Calculated properties

Pd6CuAl2 (Fmmm) was studied in DFT (r2SCAN), where its formation energy per atom equals -0.62 eV/atom. Si₅Ge₆C (Pm) was studied in hybrid DFT (HSE06), where its formation energy per atom equals 0.20 eV/atom. Nb₅W₄ (I4/mmm) was studied in PET-OMAD-S (machine-learned potential), where its formation energy per atom equals -0.03 eV/atom. Within WC, Ru3PtNi2 (Cmmm) (remark: doubtful: it includes the strain energy of another functional's geometry) is found to have a formation energy per atom of 0.15 eV/atom. UPt₂In (Fm-3m) was studied in DFT (LDA) (remark: not the ground state), where its formation energy per atom equals -0.46 eV/atom. Within DFT (r2SCAN), Sb4As2SeS2 (P1) (P1 order) (remark: doubtful: it includes the strain energy of another functional's geometry) is found to have a formation energy per atom of -0.08 eV/atom. Within RPA@r²SCAN, AuPbSb (F-43m) is found to have a formation energy per atom of 0.01 eV/atom. InGa₆As₇ (R3m) was studied in DFT (r2SCAN), where its formation energy per atom equals -0.43 eV/atom. Within hybrid DFT (HSE06), HgCu₅ (Amm2) (remark: doubtful: it includes the strain energy of another functional's geometry) is found to have a formation energy per atom of 0.08 eV/atom. Within PET-OMat-S (machine-learned potential), VMoNi₁₄ (Imm2) is found to have a formation energy per atom of -0.05 eV/atom. HfTaS₃Te (P3m1) was studied in hybrid DFT (HSE06) (remark: doubtful: it includes the strain energy of another functional's geometry), where its formation energy per atom equals -1.14 eV/atom. CsRbSn₂O₃ (R-3m) was studied in MS2 (remark: doubtful: it includes the strain energy of another functional's geometry), where its formation energy per atom equals -1.46 eV/atom. Na₂HfCl₄Br₂ (C2/m) was studied in PET-OMat-S (machine-learned potential), where its formation energy per atom equals -1.87 eV/atom. C₁₂H₂₄N₂Te₂ (P-1) was studied in r²SCAN+D3(BJ), where its formation energy per atom equals -0.12 eV/atom. Within DFT (PBEsol), TiAg₂Al₅ (I4/mmm) is found to have a formation energy per atom of -0.23 eV/atom. Within hybrid DFT (HSE06), ZrPd6Ga (Amm2) (remark: doubtful: it includes the strain energy of another functional's geometry) is found to have a formation energy per atom of -0.84 eV/atom. CaMgCu2As2 (P-3m1) was studied in DFT (LDA), where its formation energy per atom equals -0.61 eV/atom. Lu5IrIn4 (P4/mmm) was studied in PET-OMat-S (machine-learned potential), where its formation energy per atom equals -0.54 eV/atom. GaAl₂B₂As₅ (R3m) was studied in r²SCAN+D3(BJ), where its formation energy per atom equals -0.17 eV/atom. rhombohedral Lu₆MoO₁₂ was studied in optB86b-vdW (remark: doubtful: it includes the strain energy of another functional's geometry), where its formation energy per atom equals -3.49 eV/atom. Within SevenNet-0+D3(BJ) (machine-learned potential), KAg₂PCl₆ (R3) (remark: doubtful: it relaxed to a cell whose proportions differ from the given one's by over 8%) is found to have a formation energy per atom of -0.91 eV/atom. Within DFT (PBEsol), MnIr₂Ga₄ (R-3m) is found to have a formation energy per atom of -0.39 eV/atom. Within vdW-DF2, VPtTe4 (P2/m) is found to have a formation energy per atom of -0.26 eV/atom. Within DFT (LDA), Hf₂MnNi₂ (Immm) (remark: doubtful: it includes the strain energy of another functional's geometry) is found to have a formation energy per atom of -0.26 eV/atom. Within hybrid DFT (HSE06), CdHgZn₄Te₆ (P3m1) (remark: doubtful: it includes the strain energy of another functional's geometry) is found to have a formation energy per atom of -0.53 eV/atom. RuGe3O8 (Immm) was studied in DFT (PBEsol), where its formation energy per atom equals -1.56 eV/atom. Within SOGGA, CuHf₂Sb₃ (P-4m2) is found to have a formation energy per atom of -0.42 eV/atom. Within LAK, Hf₂Fe₂Zn (Immm) (remark: doubtful: it includes the strain energy of another functional's geometry) is found to have a formation energy per atom of 0.24 eV/atom. TeAsI (P3m1) was studied in vdW-DF3-opt1, where its formation energy per atom equals -0.29 eV/atom. Within DFT (LDA), Cu₂IrAl₃ (P4/mmm) (remark: doubtful: it includes the strain energy of another functional's geometry) is found to have a formation energy per atom of -0.44 eV/atom. Within WC, Sn₂Cd₂Se₃Te (C2/m) is found to have a formation energy per atom of -0.44 eV/atom. Within DFT (PBEsol), LuCoGe₃ (I4mm) is found to have a formation energy per atom of -0.49 eV/atom.